compound & space group & functional & remark & net magnetization [μB per atom] \\
\hline
Mg3TaO5 & P21/m & DFT-r2SCAN & - & 0.00 \\
Ba₆Si (barium silicide) & P3̄m1, #164 & DFT-r2SCAN & - & 0.00 \\
W₂S₅ (tungsten sulfide) & Amm2, #38 & r2SCAN+rVV10 & the magnetic order is undecided & 0.00 \\
Cr2GaN & P63/mmc & DFT-PBEsol & - & 0.00 \\